crystal  system  functional  remark  result
low-density amorphous InGaZnO$_4$ (5.53 g/cm³)  O atom (bonded to 2 In and 1 Ga; 2.59 Å from the defect) at an O vacancy (charge +2; the missing O was bonded to 1 In and 2 Ga; nearest metals In at 2.1 Å, Ga at 2.6 Å, Ga at 2.6 Å, In at 3.3 Å and Zn at 3.4 Å)  LAK on r2SCAN geometries  such values missed their lab check; a learned potential made the glass  ¹⁷O quadrupole coupling C_Q (eQV_zz/h) -3.06 MHz
amorphous oxide with a metal composition of In:Ga:Zn = 3:1:1  O atom (bonded to 2 In and 1 Ga; to 3 In without the defect; 3.32 Å from the defect) at interstitial H (charge -1; as a hydroxyl; nearest metals Ga at 2.3 Å, In at 2.5 Å, In at 2.5 Å, In at 2.8 Å and Ga at 2.9 Å)  DFT-r2SCAN  such values missed their lab check; a learned potential made the glass; it may ionize in a larger cell; metals trap two of the electrons, and in HSE06 such forms are almost never as stable as charge +1; includes a lasting rearrangement of the glass; the sign means little, as η is near 1  ¹⁷O quadrupole coupling C_Q (eQV_zz/h) 1.47 MHz; η (EFG) 0.90
amorphous oxide with a metal composition of In:Ga:Zn = 1:3:2  O atom (bonded to 1 In and 2 Zn; 3.33 Å from the defect) at an O vacancy (charge +2; the missing O was bonded to 1 In and 2 Ga; nearest metals Ga at 2.2 Å, In at 2.6 Å, Ga at 3.0 Å, Zn at 3.4 Å and In at 3.5 Å)  LAK on r2SCAN geometries  such values missed their lab check; a learned potential made the glass; includes a lasting rearrangement of the glass  ¹⁷O quadrupole coupling C_Q (eQV_zz/h) 5.33 MHz
a-InZnO (In:Zn = 1:1)  O atom (bonded to 3 In and 1 Zn; to 2 In and 2 Zn without the defect; 2.53 Å from the defect) at interstitial H (charge -1; as H on metal; nearest metals Zn at 1.6 Å, In at 1.9 Å, Zn at 2.4 Å, Zn at 2.7 Å and In at 2.8 Å)  DFT-r2SCAN  such values missed their lab check; a learned potential made the glass; usually not the lowest form at this charge  ¹⁷O quadrupole coupling C_Q (eQV_zz/h) -2.98 MHz; η (EFG) 0.79
amorphous oxide with a metal composition of In:Ga:Zn = 2:1:1  O atom (bonded to 1 In and 3 Zn; 3.12 Å from the defect) (the higher in coupling of 2 such) at interstitial H (charge -1; as H on metal; nearest metals Zn at 1.6 Å, In at 2.1 Å, Ga at 2.7 Å, Zn at 2.8 Å and In at 3.2 Å)  HSE06 on r2SCAN geometries  such values missed their lab check; a learned potential made the glass; usually not the lowest form at this charge  ¹⁷O quadrupole coupling C_Q (eQV_zz/h) 2.10 MHz
amorphous oxide with a metal composition of In:Ga:Zn = 2:1:2  O atom (bonded to 2 In and 2 Zn at 1.94 to 2.26 Å) (the lower in coupling of 2 such), defect-free, quenched sample 1  DFT-r2SCAN  such values missed their lab check; a learned potential made the glass; the sign means little, as η is near 1  ¹⁷O quadrupole coupling C_Q (eQV_zz/h) -1.98 MHz; η (EFG) 0.94